First-principles data

- rhombohedral Sb$_2$S$_2$Se (R$\bar{3}$m, No. 166): LDA ΔE$_f$ -0.38 eV/atom
- monoclinic BaMg$_3$Ge$_8$O$_{20}$ (Pm, No. 6): r²SCAN ΔE$_f$ -2.11 eV/atom
- trigonal Au$_2$GeSe$_3$ (P31m, No. 157): r²SCAN (remark: doubtful: it includes the strain energy of another functional's geometry) ΔE$_f$ 0.03 eV/atom
- monoclinic La$_2$Mo$_2$C$_3$ (C2/m, No. 12): SCAN (remark: doubtful: it includes the strain energy of another functional's geometry) ΔE$_f$ -0.28 eV/atom
- Nb3C (Cmcm): r²SCAN+rVV10 (remark: doubtful: it includes the strain energy of another functional's geometry) ΔE$_f$ -0.20 eV/atom
- KAcCl4 (Imma): GGA-PBEsol ΔE$_f$ -2.36 eV/atom
- MnCr3Pt12 (Im-3m): MACE-MPA-0 (machine-learned potential) ΔE$_f$ -0.29 eV/atom
- orthorhombic Cs$_2$CdClI$_3$ (Immm, No. 71): GGA-PBEsol ΔE$_f$ -1.40 eV/atom
- cubic Mn$_3$Si (Fm$\bar{3}$m, No. 225): r²SCAN ΔE$_f$ -0.10 eV/atom; vs experiment: formation enthalpy = -137 kJ/mol (298 K)
- orthorhombic W$_4$IrRh$_3$ (Fmm2, No. 42): AM05 (remark: doubtful: it includes the strain energy of another functional's geometry) ΔE$_f$ -0.21 eV/atom
- tetragonal Nb$_4$MoGe$_3$ (I4/mcm, No. 140): HSE06 ΔE$_f$ -0.55 eV/atom
- triclinic Al$_2$InGaSe$_2$S$_2$ (P1, No. 1): rev-vdW-DF2 (remark: doubtful: it relaxed to a cell whose proportions differ from the given one's by over 8%) ΔE$_f$ -0.70 eV/atom